r²SCAN predicts that rhombohedral Hf2FeLiO6 (R3) (on the lattice of LiFeTi2O6) has a magnetic moment per atom of 0.50 μB per atom.
HSE gives rhombohedral VBaF6 (R-3m) a magnetic moment per atom of 0.12 μB per atom.
DD-r²SCANH gives MnAlF5 (Immm) (+2.4% biaxial strain in the (100) plane, other dimensions held) a magnetic moment per atom of 0.71 μB per atom.
GGA-PBEsol gives Mn2InGe (P4/mmm) a magnetic moment per atom of 0.94 μB per atom.
r²SCAN gives CoAuNi (I4mm) a magnetic moment per atom of 0.88 μB per atom.
WC gives YMn2Ga2C (P4/mmm) a magnetic moment per atom of 0.33 μB per atom.
HISS gives cubic BiRhNb (F-43m) a magnetic moment per atom of 0.33 μB per atom.
GGA-PBEsol predicts that cubic FeLuSr2O6 (Fm-3m) (remark: not the ground state) has a magnetic moment per atom of 0.30 μB per atom.
HSE gives TaCo2Al2 (Fmmm) a magnetic moment per atom of 0.66 μB per atom.
HSE predicts that CuSnF6 (P-1) (-1.5% uniaxial strain along [010]) has a magnetic moment per atom of 0.12 μB per atom.
AM05 predicts that tetragonal Al3Fe2Mn (P4/mmm) has a magnetic moment per atom of 0.54 μB per atom.
r²SCAN+SOC gives Ba2LaRuO6 (P-1) (remark: not the ground state) a magnetic moment per atom of 0.30 μB per atom.